First-principles data

RuO4 on unpassivated MgO(100), non-dissociative adsorption, θ = 0.71 nm⁻² / r²SCAN+rVV10 (remark: the gap nearly closes, so it's sensitive to the cell and method) / shortest bond from adsorbate O to surface Mg 2.13 Å / largest change in Ru-O bond length on adsorption 0.029 Å